Calculated properties

Formula, Space group, System, Functional, Remark, Result
amorphous gallium-zinc oxide (1:1 Ga:Zn), -, "O atom (neighbours Ga at 1.85 Å (which has 4 O), Ga at 1.94 Å (4 O), Ga at 2.00 Å (5 O), Zn at 2.13 Å (4 O); 3.28 Å from the defect) at an O vacancy (charge +2; the missing O was bonded to 2 Ga and 1 Zn; nearest metals Ga at 2.7 Å, Ga at 3.2 Å, Ga at 3.3 Å, Zn at 3.4 Å and Ga at 3.5 Å), convolved with a 1 eV broadening function, energies calibrated on the observed peak of ZnO", r2SCAN with a full core hole, not checked against measurements; a learned potential made the glass; includes a lasting rearrangement of the glass, "O K-edge absorption intensity at the top of peak 1 of 3 (as a cross section) 1.67 Mb; O K-edge XANES peak height (absolute cross section, 2nd of 3 peaks) 0.73 Mb; maximum cross-section of the 3rd of 3 peaks in the O K-edge absorption spectrum 0.71 Mb"
diffusion of the interstitial N along the coincidence interface of C54 TiSi2(001) with Ti-terminated TiN(111), -, "matched at 7:19 surface cells, rotated by 4.2°, TiN strained by -3.1% and -3.6%, with a the shortest axis and c the longest", RPBE, the same calculation in r2SCAN missed its lab check; an idealized interface; the host has moments that may be an artifact; not relaxed in its magnetic state; the interface was relaxed in a higher electronic state, "barrier height for diffusive migration along [110] 1.73 eV; E_m in the plane, perpendicular to [110] 1.73 eV; minimum migration barrier over directions, relative to the bulk value 0.91 eV; migration barrier in the easiest direction minus the bulk's, plus the segregation energy -1.35 eV"
gas-phase dissociation Sc(OMe)3 → Sc(OMe)2 + OCH3, -, -, CCSD(T)//ωB97X-D3(BJ), not checked against measurements, "bond strength (BDE, 0 K) 5.02 eV"
amorphous InGaZnO4 with 6.9 OH/nm², -, "band of the O-H stretch of weakly hydrogen-bonded OH bonded to Ga (one mode per cell) at the reacting site after the step O-HfCl3* + H2O → O-HfCl2(OH)* + HCl (earlier: HfCl4 binds at O-H and loses Cl as HCl), 1.2 nm² per periodic cell", r2SCAN+rVV10, "such values missed their lab check in r2SCAN+rVV10; one small patch, and a learned potential made the glass; other bonds also changed, which the equation doesn't show; the product may have lower forms", ν̃_harm 3697 1/cm; harmonic vibrational frequency upon H-to-D isotopic substitution 2691 1/cm
"intermediate 2 of In-O bond cleavage of InF2(H2O)-OIn(OH)2(H2O), a cluster model of In2O3, by H2O2 in water with the O-O bond of H2O2 kept intact", -, "3 further explicit waters, etchant at 1 mol/L, a path on which the metal first binds the new group; at this point: with the bond whole and a new group other than water on the metal", B3LYP-D4/C-PCM, -, internuclear distance of the scissile In–O bond to the leaving group 2.165 Å
amorphous phase of In-Ga-Zn-O with 1:3:6 cation stoichiometry, -, "Zn atom (bonded to 4 O; 2.85 Å from the defect) at interstitial H (charge +1; as a hydroxyl; nearest metals Zn at 2.4 Å, Zn at 2.4 Å, Zn at 2.6 Å, Ga at 2.8 Å and Zn at 2.8 Å)", r2SCAN, "not checked against measurements; a learned potential made the glass; includes a lasting rearrangement of the glass; without the cell's charged background, about 0.2 eV higher per unit of positive charge; with the core hole its sign may differ", initial-state Zn 1s core-level shift (CLS) from the mean Zn binding energy in the defect-free film 0.05 eV; initial-state Zn 1s core-level binding energy shift relative to the same atom in the defect-free structure 0.35 eV
(2×1)-reconstructed Si(100) surface with each dimer atom capped by a single Cl, -, "etch step (*Si)2(*SiCl)SiCl + ClF(g) → (*Si)2SiClF + *SiCl2 (ClF breaking the Si-Si dimer bond), A_cell = 1.18 nm²", HSE06-D3(BJ)//r2SCAN+rVV10 with a ωB97M-V cluster correction, "r2SCAN+rVV10 missed its lab check on barriers; a lower path may exist; for an etchant aimed at that atom, though a free one may go elsewhere; the molecule's second half may instead land elsewhere or escape", reverse activation barrier 4.40 eV
amorphous indium-zinc oxide (1:2 In:Zn), -, "In atom (bonded to 4 O; to 5 O without the defect; 3.53 Å from the defect) at interstitial H (charge +1; as a hydroxyl; nearest metals Zn at 2.3 Å, In at 2.5 Å, In at 2.6 Å, In at 2.8 Å and In at 2.9 Å)", r2SCAN, "such values missed their lab check, which had only other elements; a learned potential made the glass", ¹¹⁵In NQCC (C_Q) -155 MHz; EFG asymmetry parameter η 0.44
alpha-quartz SiO2, P3221, "Zr on Si's site next to a vacancy of O, in its lowest form at each charge", HSE06, not checked against measurements, "P_min (q = 0), lowest principal value of the elastic dipole tensor P_ij (P > 0 for expansion) -2.3 eV; intermediate principal elastic dipole component, charge 0 (sign convention: positive = expansive) 4.9 eV; largest principal value of the elastic dipole tensor in charge state 0 (positive for lattice expansion) 8.2 eV"
HfB2, "P6/mmm, hexagonal", "titanium diffusing by the vacancy mechanism, replacing hafnium, with a hafnium-site vacancy as its partner", HSE06 on r2SCAN geometries, not checked against measurements; a hybrid on so coarse a k-mesh is unreliable in a metal; activation energies built on it missed their lab check, E_m in the (001) plane 6.53 eV
amorphous indium-gallium oxide (2:1 In:Ga), -, "In atom (with a share of the trapped electrons; neighbours O at 2.10, 2.17, 2.27 and 2.37 Å; nearest metal In at 2.97 Å; 1.59 Å from the defect) at an O vacancy with one H 4.1 Å away (charge -1; as H on metal; the missing O was bonded to 1 In and 2 Ga; the metals nearest to the vacant site are In at 1.6 Å, In at 1.6 Å, In at 2.9 Å, In at 3.2 Å and Ga at 3.5 Å)", HSE06 on r2SCAN geometries, "such values missed their lab check, which had only other elements; a learned potential made the glass; metals trap two of the electrons, and in HSE06 such forms are almost never as stable as charge +1", ¹¹⁵In NQCC (C_Q) 184 MHz; EFG asymmetry parameter η 0.29
"aq. Br2 oxidation of AlCl2(H2O)-AsH2 (Al-As bond, AlAs cluster model)", -, "explicit solvation by 3 extra waters, 1 molar etchant, oxidation in more than one elementary step", ωB97M-V/C-PCM//B3LYP-D4, "this method missed its lab check; no saddle was found, so a constrained structure stands in for it; includes the metal's uptake of water; the metal may hold too few waters", "Gibbs energy of the first transition state relative to the separated reactants, As-Br forms and Br-Br breaks, 25 °C 5.1 kJ mol⁻¹"
decomposition of surface-bound HCOOH to surface-bound CHOH and O on Rh(211) with 9.4 coadsorbed CO per nm², -, slab cell with a surface area of 1.07 nm², rev-vdW-DF2, not checked against measurements, ΔE_r (each adsorbed species calculated separately) 0.96 eV
ZrSiO4 (amorphous), -, "reaction Zr-O + NH3 → Zr-NH2 + H-O of one molecule with one Zr-O bond, one typical site: 2.24 Å bond, attacked Zr with 6 O neighbors, leaving O with 1 Si and 2 Zr neighbors, angles to the bond 106° and 129°", r2SCAN+rVV10, this method missed its lab check on reaction energies; a learned potential made the glass; other bonds change too; the search is unsure in glasses with a metal; the attacked bond doesn't fully break, "ΔG_r (T = 25 °C, p_i = 1 bar for every gas) 1.70 eV; ΔG_r (T = 400 °C, p_i = 1 bar for every gas) 2.36 eV; ΔG_r (T = 900 °C, p_i = 1 bar for every gas) 3.19 eV"
"aqueous Si–O hydrolysis (cluster: SiH(GeH3)2-OH, model for: SiGe, reagent: H2O, assisting species: H3PO4)", -, "associative attack at 1 molar etchant, with 3 more water molecules included explicitly", PBE0-D3(BJ)/SMD//B3LYP-D4, this method missed its lab check; the change with temperature is unreliable, decadic logarithm of the Eyring–Polanyi rate per bond in s⁻¹ at 80 °C with etchant at 1 mol dm⁻³ 1.0; decadic logarithm of the Eyring–Polanyi rate per bond in s⁻¹ at 160 °C with etchant at 1 mol dm⁻³ 1.3
hexagonal BN, -, "B(N)-Al(B) pair, at the measured lattice, charge 0, atom: N with 2 B at 1.42 to 1.43 Å and 1 Al at 1.80 Å, 1.8 Å from the defect", r2SCAN ΔSCF, such values missed their lab check, N 1s core-level shift relative to the perfect crystal -1.16 eV; initial-state contribution to the N 1s core-level shift relative to the perfect crystal -0.91 eV; final-state term of the N 1s CLS (referenced to the defect-free bulk) -0.25 eV
monoclinic ZrO2, -, "Ti(Zr)-F(O) pair, ground-state configuration in each charge state", HSE06, the supercell may bias an open shell's anisotropy; not checked against measurements, "defect level E(+1/0) − E_v, hydrostatic strain with ΔV/V₀ = -1.5% 3.469 eV; defect level E(+1/0) − E_v, hydrostatic strain with ΔV/V₀ = +1.5% 3.403 eV; thermodynamic transition level ε(+1/0) relative to the valence band maximum under -2% biaxial strain in the (001) plane 3.656 eV; thermodynamic transition level ε(+1/0) relative to the valence band maximum under +2% biaxial strain in the (001) plane 3.298 eV; thermodynamic transition level ε(+1/0) relative to the valence band maximum, uniaxial stress along [100] giving -1% strain 3.470 eV; thermodynamic transition level ε(+1/0) relative to the valence band maximum, uniaxial stress along [100] giving +1% strain 3.383 eV"
ScAl7N8, "Cm, monoclinic", "Mn(Sc), alloy with ordered site occupancies", DD-RSH-CAM, less sure for a partly filled d or f shell; this method missed its lab check, ε(+1/+2) − E_v 0.90 eV; E_c − ε(+1/+2) 5.10 eV; ε(0/+1) − E_v 1.55 eV; E_c − ε(0/+1) 4.45 eV; ε(−1/0) − E_v 2.55 eV; E_c − ε(−1/0) 3.45 eV
TaB2, P6/mmm, "F migration by the interstitial mechanism, in the fastest direction, within the (001) plane", RPBE + harmonic transition-state theory on rescaled r2SCAN geometries and vibrations, "not checked against measurements; the real crystal is probably full of vacancies, unlike this ideal one; most of the impurity would be trapped at vacancies, so a measured diffusivity would be lower", "base-10 logarithm of the diffusivity D (m²/s) at 100 °C -11.4; base-10 logarithm of the diffusivity D (m²/s) at 400 °C -9.4; base-10 logarithm of the diffusivity D (m²/s) at 800 °C -8.5; diffusion E_a (local Arrhenius slope, 400 °C) 0.33 eV; log₁₀ of the diffusivity prefactor in m²/s at 400 °C -6.9"
GaSb, -, "Cl(Sb), 1×10²⁰ cm⁻³ of defects in the +2 charge state, neglecting phonon-carrier scattering", r2SCAN + T-matrix and Boltzmann transport, "this method missed its lab check on dopants that give free carriers; rough, as an atom is too loosely held to be harmonic", phonon thermal conductivity at 300 K with the defect's mass mismatch but unchanged force constants 28.6 W/m·K
OOH(ads) on Mo(110) with an initial EtCp coverage of 2.3 per nm², -, slab cell with a surface area of 1.75 nm², rev-vdW-DF2, "includes a transfer of charge that depends on the cell, and is probably overstated; an adsorbed state may be short-lived; only a state on top of the layer, and a chemisorbed one may have been missed", adsorbate net charge from Bader charge analysis -0.48 e; work function shift upon adsorption 0.42 eV; harmonic ν_max of the adsorbate 3578 1/cm
Al(CH3)2F + HF → Al(CH3)F2 + CH4 (gas-phase protonolysis), -, -, transition-state theory with Eckart tunneling on ωB97M-V//ωB97X-D3(BJ), "this method missed its lab check on rates; overstated, as the saddle lies below the reactants", "log10 k at 100 °C (high-pressure limit, k in cm³ molecule⁻¹ s⁻¹) -10.5; log10 k at 200 °C (high-pressure limit, k in cm³ molecule⁻¹ s⁻¹) -11.0; log10 k at 300 °C (high-pressure limit, k in cm³ molecule⁻¹ s⁻¹) -11.3; log10 k at 400 °C (high-pressure limit, k in cm³ molecule⁻¹ s⁻¹) -11.5"
unsupported (101) nanosheet comprising 5 cationic layers of t-Hf0.5Zr0.5O2 (P42/nmc), -, "indices based on a 3.6 × 3.6 × 5.2 Å unit cell, alternating Hf/Zr layers, 2 substitution(s) of 2 F for one O per 45 Å² on each side", r2SCAN on r2SCAN+rVV10 geometries, not checked against measurements; the bare film is only metastable, "formation energy of the F-substituted slab from the clean slab and HF with loss of H2O, per O replaced by 2 F (negative if favourable) -2.259 eV"
rutile TiO2, -, "Cu(Ti), charge -3, atom: O with 2 Ti at 1.87 Å and 1 Cu at 2.01 Å, 2.0 Å from the defect", PBEsol ΔSCF on r2SCAN geometries, such values missed their lab check, O 1s core-level shift relative to the perfect crystal 0.19 eV